We ran r2SCAN+D3(BJ) on Cl at the S position (Cl<sub>S</sub>) (site 2 of 2) in In<sub>5</sub>GaSe<sub>4</sub>S<sub>2</sub> in No. 156 (1 in 6) and found that its calculated widest band gap in the vicinity of the Fermi level is 0.818 eV and its calculated occupied-unoccupied gap is 0.000 eV.
We ran r2SCAN on Zr<sub>4</sub>Ru in No. 87 and found that its near-Fermi-level density of states (DOS, window half-width ≈ 0.2 eV) is 1.054 states/eV per atom.
When the (100) surface of TiNb3C2N2 in I4/mmm (8.8 Å film) is calculated with PBEsol, the near-Fermi-level density of states (DOS, window half-width ≈ 0.2 eV) is 0.527 states/eV per atom.
When the (010) surface of Mg<sub>5</sub>SSe<sub>4</sub> in No. 71 (10.8 Å film) is calculated with HSE06, the specific surface energy is 0.35 J/m2.
We ran r2SCAN on Te at the S position (Te<sub>S</sub>) (site 1 of 3) in Zn<sub>2</sub>SSe in No. 8 (1 in 9) and found that its energy of substitution is 1.04 eV.
We ran WC on a neutral missing Cu atom (V<sub>Cu</sub>) (site 3 of 3) in Ni<sub>2</sub>Cu<sub>5</sub>Al in No. 55 (32-atom cell, from the pure elements) (remark: doubtful: it includes the strain energy of another functional's geometry) and found that its E<sub>form</sub> is 1.57 eV.
We ran rev-vdW-DF2 on Pd2AuBi4 in R-3m and found that its near-Fermi-level density of states (DOS, window half-width ≈ 0.4 eV) is 0.421 states/eV per atom.
When In at the Mg position (In<sub>Mg</sub>) (site 2 of 3) in Mg<sub>3</sub>HgZn<sub>2</sub>S<sub>6</sub> in No. 8 (1 in 9) is calculated with PBEsol+D3 (remark: doubtful: it includes the strain energy of another functional's geometry), the energy of substitution is 2.71 eV.
When NaMg<sub>2</sub>AlSe<sub>4</sub> in No. 121 is calculated with HSE06, the calculated smallest valence-to-conduction band gap at the same k-point is 3.575 eV.
When the (101) surface of Mg<sub>5</sub>IrPd<sub>4</sub> in No. 123 (9.3 Å film) is calculated with LDA, the near-Fermi-level density of states (DOS, window half-width ≈ 0.2 eV) is 0.406 states/eV per atom.
When Ga at the In position (Ga<sub>In</sub>) (next to 1 In and 11 Pd) in Pd<sub>13</sub>In<sub>3</sub> in No. 38 (1 in 6) is calculated with BEEF-vdW (remark: doubtful: it includes the strain energy of another functional's geometry), the energy of substitution is -0.10 eV.
We ran optB88-vdW on the (100) surface of YIrPtSi<sub>2</sub> in No. 129 (10.2 Å film) (remark: doubtful: it includes the strain energy of another functional's geometry) and found that its specific surface energy is 1.81 J/m2.
When a neutral missing Sn atom (V<sub>Sn</sub>) (9-fold site) in SrPdSn<sub>3</sub> in No. 107 (25-atom cell) is calculated with r2SCAN+SOC, the near-Fermi-level density of states (DOS, window half-width ≈ 0.4 eV) is 0.352 states/eV per atom.
We ran HSE06 on a slab cut parallel to the (100) plane of FeCo<sub>2</sub>Pt (about 7 Å thick, with Cu for the outermost Fe) and found that its WF is 4.36 eV.
When a sheet of CdMn2Br6 in P-31m (1 layer) is calculated with r2SCAN+rVV10 (remark: doubtful), the direction-averaged hole mass m<sub>h</sub> (harmonic mean) is 1.003 m0.
When a neutral Ti-on-Ga antisite in Ti3Ga in Pm-3n (32-atom cell, Ti-rich) is calculated with r2SCAN, the E<sub>form</sub> is 0.51 eV.